DFT results

francium aluminum antimonide Fr2AlSb2 (C2/c), neutral Al antisite on the Sb site (AlSb), relative to the pure elements, supercell of 30 atoms by DFT (r2SCAN) (remark: doubtful: a reported test of magnetic order or of stability may not show what is said of it) => formation energy 0.73 eV
intermetallic MnCo5(1 1 0) (P4/mmm), 3.4 Å thick film by hybrid DFT (HSE06) => net magnetic moment 2.32 μB per atom
indium gold cobalt antimonide In2AuCoSb2, thin (11-20)-oriented layer, with a thickness of about 9 Å, orientation given in the ordered crystal's own axes by DFT (r2SCAN) => work function 4.56 eV
ordered Ta0.75Nb0.25W2 (P3m1), Zr dopant on a Ta site (ZrTa) (next to 3 Nb and 5 W), on 1 of 12 sublattice sites by DFT (PBEsol) => density of states within about 0.4 eV of the Fermi level 0.510 states/eV per atom
Ba2ZnO3 (C2/c) by DFT (PBEsol) (remark: doubtful) => hole mass (harmonic mean over directions) 2.000 m_e
Y6BS5 (C2/m), neutral S self-interstitial (S_i), relative to the pure elements, supercell of 36 atoms by DFT (PBEsol) => formation energy 1.06 eV
intermetallic RuCoNi (I4mm), Cu dopant on a Ni site (CuNi), on 1 of 9 sublattice sites by DFT (PBEsol) => density of states within about 0.4 eV of the Fermi level 1.434 states/eV per atom, spin polarisation near the Fermi level -7.96 %, net spin moment of the cell 10.24 μB, largest spin moment on one atom 0.889 μB
SrLaAuIn (F-43m), Ba substituting for La, 1 in 8 by r²SCAN+SOC => substitution energy 0.32 eV
anti-CdI2-type dititanium oxide (P-3m1) by PBEsol+DMFT => largest lasting moment of a d shell in the paramagnet 0.064 μB, largest instantaneous moment of a d shell 1.576 μB
pyrite palladium diselenide(0 1 0), 6.0 Å thick film by PET-OMat-S (machine-learned potential) => surface energy 0.20 J/m²
ordered Hf0.75Zr0.25Re2 (P3m1) by DFT (r2SCAN) => density of states within about 0.4 eV of the Fermi level 0.802 states/eV per atom, energy of mixing from HfRe2 and ZrRe2 in the P63/mmc structure 0.302 meV/atom
intermetallic Mn2Fe4Ni(11-20) (R-3m), 4.8 Å thick film by DFT (r2SCAN) => net magnetic moment 2.89 μB per atom
intermetallic Pd2CuAl(1 0 0) (I4/mmm), 12.0 Å thick film by r²SCAN+D3(BJ)-ATM => work function 4.62 eV
CoPS3 (cobalt phosphorus trisulfide) (C2/m), 2D sheet, 2 layers thick by rev-vdW-DF2 => cleavage energy -0.04 J/m²
ordered Sc0.25Ga0.5Al0.25N (Pm) by DFT (PBEsol) => elastic Debye temperature 595.5 K
Sr2RuGa3 (P63/mmc) by DFT (PBEsol) => bulk modulus 60 GPa
tungsten rhenium sulfide WReS4 (Pmmn) by hybrid DFT (HSE06) => computed band gap 0.00 eV
CSiO4 (P21), neutral O vacancy defect (VO) (site 3 of 4), relative to the pure elements, supercell of 24 atoms by DFT (PBEsol) => formation energy 4.92 eV
AgCu2PS4 (Pmn21), I dopant on a S site (IS) (site 2 of 3), on 1 of 16 sublattice sites by DFT (r2SCAN) => net spin moment of the cell 1 μB, largest spin moment on one atom 0.217 μB
Pd5Ni (R32) by hybrid DFT (HSE06) => net magnetic moment 0.45 μB per atom
barium osmium cobalt oxide BaOsCoO6 (P312), neutral O vacancy defect (VO), periodic cell with 27 atoms by DFT (r2SCAN) (remark: doubtful) => mean outward shift of the defect site's first shell of neighbours 0.198 Å, largest shift of a host atom 0.373 Å
Ag8Au2Sn2Bi3Sb (Fmm2) by DFT (PBEsol) => volume 20.7 Å³ per atom
rhodium cobalt nitride RhCo3N (Pm-3m), C dopant on a N site (CN), on 1 of 8 sublattice sites by HISS (remark: doubtful) => net spin moment of the cell 57 μB
Ga3SiCP2N (Pm) by PET-OMat-S (machine-learned potential) => bulk modulus 114 GPa
SbTeBr (P3m1), 2D sheet, thickness 1 layer by N12 (remark: doubtful) => ionization potential 6.13 eV
intermetallic WCo3Ni4 (I4/mmm), Mn dopant on a Co site (MnCo) (next to 4 Co and 8 Ni), on 1 of 12 sublattice sites by r²SCAN+rVV10 (remark: doubtful: it includes the strain energy of another functional's geometry) => substitution energy -0.59 eV
La2Au4Ga3Si (C222), Cd substituting for Au (site 1 of 3), 1 in 12 by DFT (r2SCAN) => density of states within about 0.4 eV of the Fermi level 0.447 states/eV per atom
zirconium gold carbide Zr2AuC (P63/mmc), B dopant on a C site (BC), on 1 of 8 sublattice sites by DFT (PBEsol) => density of states within about 0.4 eV of the Fermi level 0.691 states/eV per atom
SnSeTe (Pnma), (110) surface, 7.8 Å film by DFT (r2SCAN) => work function 4.86 eV
TiNb (P4/nmm) by PET-OMat-S (machine-learned potential) => volume 17.8 Å³ per atom
magnesium yttrium scandium selenide MgY3Sc3Se8 (R-3m), neutral Y vacancy defect (VY), periodic cell with 30 atoms by r²SCAN+D3(BJ)-ATM => density of states within about 0.4 eV of the Fermi level 0.273 states/eV per atom
Cd5Hg7S10Se2 (Pm) by DFT (PBEsol) => energy of mixing from Cd6S5Se and Hg6S5Se in the R3m structure 2.923 meV/atom